Crystal  Symmetry  System  Theory  Remark  Result
sapphire (Al2O3)  -  Ga–Hf defect pair (Ga_Al–Hf_Al), charge 0, spin 1/2, about C3 symmetry, nucleus: Al with 6 O at 1.80 to 2.00 Å, 2.91 Å from the atom with the most spin, mean of 3 alike  r2SCAN on HSE06 geometries  this charge is never the stable one  quadrupole coupling eQVzz/h of ²⁷Al -4.06 MHz; net spin on the atom (in its Voronoi cell) -0.001 electrons
reaction Ir(hfac)(CO)2(g) + (CH3)2NNH2(g) → Ir(s) + 2 CF3CHO(g) + CH3NCH2(g) + HCN(g) + 2 CO(g) + 1/2 H2(g)  -  hfac: hexafluoroacetylacetonate  r2SCAN+rVV10//rev-vdW-DF2  this method missed its lab check, putting depositions too far uphill  electronic reaction energy 4.29 eV; reaction free energy with each gas at 1 bar (200 °C) 0.20 eV; reaction free energy with each gas at 1 bar (300 °C) -0.54 eV; reaction free energy with each gas at 1 bar (400 °C) -1.28 eV
clean molybdenum (110) surface  -  ordered monolayer of the carboxylic acid C12H22O2 (R-COOH → RCOO* + ½ H2, R = undec-10-enyl), 4.09 molecules per square nanometre, with 2 in the computational cell  rev-vdW-DF2  not checked against measurements  work function of the uncoated surface 4.84 eV
fluorinated monoclinic HfO2(001), with 7.6 bridging F per nm²  -  Cl atom (in Cl3Si; bonded to Si, and to Hf of the surface) of reacted SiCl4 (split into Cl3Si (on Hf and O) and Cl (on Hf)), coverage 0.95 per nm²  r2SCAN ΔSCF on r2SCAN+rVV10 geometries  not checked against measurements; one of several forms of this termination; the surface is metastable, as it has a lower form; other products may be lower  core-level Cl 2p3/2 binding-energy shift (relative to Cl bonded to Si in gaseous SiCl4) -0.90 eV; initial-state part of the Cl 2p3/2 shift (relative to Cl bonded to Si in gaseous SiCl4) 0.43 eV; final-state (screening) part of the Cl 2p3/2 shift (relative to Cl bonded to Si in gaseous SiCl4) -1.33 eV
2H-AlN  -  Ca–Mg defect pair (Ca_Al–Mg_Al), charge -1, spin 1/2, about Cs symmetry, nucleus: Al with 4 N at 1.87 to 1.90 Å, 4.5 Å from the atom with the most spin, mean of 2 alike  PBEsol on HSE06 geometries  rough, as it's sensitive to the k-mesh; the isotropic part lacks core polarization  isotropic ²⁷Al hyperfine coupling a 0.92 MHz; axial ²⁷Al hyperfine coupling b (A∥ = a + 2b) 1.63 MHz
amorphous In-Ga-Zn oxide (In:Ga:Zn = 5:1:6)  -  O atom (bonded to 1 In and 3 Zn; 3.25 Å from the defect) at interstitial H (charge +1; as a hydroxyl; nearest metals In at 2.4 Å, Zn at 2.5 Å, In at 2.6 Å, In at 2.7 Å and In at 3.0 Å)  r²SCAN  such values missed their lab check; a learned potential made the glass  quadrupole coupling C_Q of ¹⁷O 2.39 MHz; field-gradient asymmetry η 0.69
NiSi2  Fm-3m  Rh migration by the interstitial mechanism  r²SCAN  -  Bader charge of Rh (at the transition state) -1.21 e; magnetic moment of Rh (at the transition state) 0 μB; relaxation volume (at the transition state) 16.6 Å³; shortest Rh-Si distance (at the transition state) 2.23 Å; shortest Rh-Ni distance (at the transition state) 2.45 Å
C on O's site with added H near the interface of amorphous SiO2 on β-Ga2O3(-201)  -  3.2 Å into the β-Ga2O3 from interface 1  r²SCAN  one site in one model; a metastable level in HSE06; the passivant doesn't stay bonded at the defect; includes a wider rearrangement of the stack; an unsure charge correction; its depth differs with its charge; the same calculation in HSE06 missed its lab check  transition level above valence band of β-Ga2O3 (+7/+5) 2.36 eV
indium zinc oxide (amorphous, 1 In per 1 Zn)  -  O atom (bonded to 2 In and 1 Zn; 2.57 Å from the defect) at interstitial H (charge -1; as H on metal; nearest metals Zn at 1.6 Å, In at 1.9 Å, Zn at 2.2 Å, In at 3.2 Å and In at 3.2 Å)  HSE06 on r2SCAN geometries  such values missed their lab check; a learned potential made the glass; usually not the lowest form at this charge  quadrupole coupling C_Q of ¹⁷O 5.44 MHz
hexagonal GaN  P6_3mc  Cu_i at the threading screw dislocation (b = c), b = [0001], line direction [0001], lowest-energy core found, one defect every 10.4 Å along the line  HSE06 on r2SCAN geometries  the same calculation in r2SCAN missed its lab check in Si  binding energy to the dislocation (positive if they attract, charge +1) 3.18 eV
the reaction CH3OH* → CH2OH* + H* on Ru(0001) precovered with 2.9 PF3 per nm²  -  1.02 nm² cell  harmonic transition-state theory on RPBE//rev-vdW-DF2  any barrier to entering the layer is left out  log10 of the reaction probability per collision from the gas (300 °C, if the layer doesn't block it) -10.1
4H-SiC  -  Ga–Mg defect pair (Ga_Si–Mg_Si), 4H polytype, charge 0, Cs symmetry, local vibrational mode: the 3rd highest of 3, mostly of atoms other than the defect's Mg, in a phonon gap  PBEsol at r2SCAN's lattice  its lab check passed, but had no case like this  harmonic wavenumber 636 cm-1
hexagonal ZrB2  P6/mmm  AlB2 structure, under uniaxial tensile stress along [2-1-10]  r²SCAN  past the first instability in r2SCAN  lowest phonon frequency (over a small supercell's wavevectors without the translations, negative if imaginary, at 12.5% tensile strain) 2.88 THz; lowest phonon frequency (over a small supercell's wavevectors without the translations, negative if imaginary, at 20% tensile strain) -10.23 THz
8-formula-unit perovskite BaZrO3 cell containing 2 Bi in place of Ba and 1 vacant Ba site  -  stress-free P4mm cell, most stable atomic arrangement found  r2SCAN+rVV10  not checked against measurements  mean bond length of Ba 2.905 Å; shortest bond of Ba 2.756 Å; effective coordination number of Ba 11.2; largest displacement of Ba from its ideal site 0.13 Å; mean bond length of Bi 2.257 Å; shortest bond of Bi 2.239 Å
clean aluminum (111) surface  -  ordered monolayer of the sulfonic acid C12H26O3S (R-SO3H → RSO3* + ½ H2, R = dodecyl), 4.15 molecules per square nanometre, with 2 in the computational cell  BEEF-vdW on rev-vdW-DF2 geometries  not checked against measurements; a thicker slab binds a little more weakly  reaction energy per molecule (from the uncoated surface and the gas, negative if favourable) -2.69 eV
monoclinic BiSbTe3  P2/m  interstitial Ta atom (Ta_i), ordered alloy  HSE06  an unsure finite-size correction; a lower state may be missing; a charge may not be stable; this method missed its lab check on levels  zero phonon line (hole capture at charge +2) 0.39 eV; relaxation energy (hole capture at charge +2) 0.13 eV; emission peak if radiative (hole capture at charge +2) 0.26 eV; emission width at 300 K (hole capture at charge +2) 0.20 eV